DFT results

Calculations on Ca2 O5 Pd2 in P2_1/m with r²SCAN yield a ρ of 5.52 g/cm3, an energy relative to the most stable decomposition products of 81 meV atom⁻¹ and a cohesive energy per atom of 4.69 eV/atom.

With r²SCAN, we obtain for Ti3Cu in Pm-3n a ρ of 5.58 g/cm3, a cohesive energy per atom of 4.54 eV/atom and a density of states at the Fermi level of 1.097 per eV per atom.

Calculations on As2 Ca1 In2 in R-3m with r²SCAN+rVV10 yield a ρ of 5.26 g/cm3, an energy relative to the most stable decomposition products of -49 meV atom⁻¹ and a cohesive energy per atom of 3.49 eV/atom.

Calculations on Mg3 O5 Te1 in P6_3mc with r²SCAN+rVV10 yield a ρ of 3.45 g/cm3, an energy relative to the most stable decomposition products of 303 meV atom⁻¹ and a cohesive energy per atom of 4.61 eV/atom.